{"compound": "PdTl2Br5Cl", "space_group": "I4mm", "method": "PBEsol", "remark": "doubtful: the gap is so narrow that the bands may be inverted", "hole conductivity effective mass (directional harmonic mean) [mₑ]": 0.985}
{"compound": "Ti2NbMoFe2", "space_group": "C2/m", "method": "r2SCAN", "volume [Å3/atom]": 14.8}
{"compound": "chalcopyrite CuGaS2", "system": "Li_Ga center, 1 in 8", "method": "r²SCAN+rVV10", "substitutional energy [eV]": 0.28}
{"compound": "ZnAlNO", "space_group": "Pca21", "method": "PBEsol", "wavenumber of the lowest-lying optical phonon at the Brillouin zone centre (negative if imaginary) [1/cm]": 120.9}
{"compound": "VPtGa(110)", "space_group": "I4mm", "system": "9.8 Å film", "method": "MACE-MPA-0 (machine-learned potential)", "surface energy [J m⁻²]": 1.52}
{"compound": "D019 Fe3Sn", "system": "Mg_Sn center, 1 in 6", "method": "HSE06", "remark": "doubtful", "total spin magnetic moment of the cell [μ_B]": 52.05}
{"compound": "In2Al5As5Sb2", "space_group": "Cm", "system": "Ga_In center (site 2 of 2), 1 in 6", "method": "r²SCAN+rVV10", "substitutional energy [eV]": -0.13}
{"compound": "KCaSbI6", "space_group": "P312", "method": "AM05", "hole conductivity effective mass (directional harmonic mean) [mₑ]": 3.567}